First-principles data

zinc-blende boron nitride, Fe interstitial defect (Fe_{i}), defect charge -1, spin magnetic moment 1 μB | HSE06 (remark: from a small supercell, whose images affect the defect strongly) | distance from Fe to N (the nearest N) 1.69 Å | stretching force constant between Fe and N (the nearest N) 38.0 eV/Å² | distance from Fe to B (the 2 nearest B) 1.81 Å | stretching force constant between Fe and B (the 2 nearest B) 20.0 eV/Å² | distance from Fe to B (the 3rd nearest B) 1.83 Å | stretching force constant between Fe and B (the 3rd nearest B) 14.9 eV/Å²